| crystal | space group | method | average DOS within approximately ±0.4 eV of the Fermi level [states/eV per atom] | largest local spin magnetic moment μ_spin [Bohr magnetons] | maximum on-site orbital magnetic moment (absolute value) [Bohr magnetons] |
|---|---|---|---|---|---|
| Tl2InTiCl6 | R-3 | rev-vdW-DF2+SOC | 0.410 | 0.849 | 0.033 |